DFT results

When Mn on the Si site (Mn_Si) in cubic NiSi2 (nickel disilicide) in Fm-3m (rich limits from the elemental reference phases or the onset of spontaneous vacancy formation, neglecting secondary compound phases) is calculated with RPBE on r2SCAN geometries (remark: not checked against measurements), the dissolution energy of Mn from bulk Mn (Ni-rich) is -0.64 eV and the dissolution energy of Mn from bulk Mn (Si-rich) is -0.17 eV.

We ran rev-vdW-DF2 on r2SCAN+rVV10 geometries on the reaction C=C + HBr → C(Br)-CH of one molecule with one C=C bond in hydrogen-containing amorphous carbon (36 at.% H, cell formula C96H54) (at one 1.34 Å bond picked as typical, with the attacked C bonded to 1 H and 2 C, and the double bond's other C to 3 C at angles of 114° and 123° to the bond) (remark: not checked against measurements; the glass is a bond-switching model; other bonds change too; the molecule is no longer intact at the start) and found that its energy of the unreacted molecule adjacent to the bond vs. the isolated molecule and guest-free glass is 0.15 eV.

When an N atom (bonded to 4 Ga at 1.93 to 1.97 Å; 3.2 Å from the defect's centre; 3.6 Å into the GaN from the interface at the N face (000-1) of GaN) at an N vacancy (charge +1; 3.6 Å into the GaN from the interface at the N face (000-1) of GaN) in a stack of Al0.25Ga0.75N grown pseudomorphically on GaN(0001) is calculated with HSE06 ΔSCF (remark: atoms' shifts narrowly missed their lab check; one small model of the interface; the alloy is an ordered stand-in), the ΔEB(N 1s) relative to the same atom in the defect-free system is 0.41 eV.

We ran HSE06 on Hg on Ge's site in rutile GeO2 in P42/mnm (charge 0, spin 1, about D2h symmetry, nucleus: Ge with 6 O at 1.84 to 1.93 Å, 2.95 Å from the atom with the most spin, mean of 2 alike) (remark: the isotropic part lacks core polarization) and found that its ⁷³Ge A-tensor principal component with the smallest absolute value is 6.16 MHz, its ⁷³Ge principal hyperfine coupling constant of intermediate magnitude is 6.32 MHz and its largest-magnitude principal value of the ⁷³Ge hyperfine tensor is 6.32 MHz.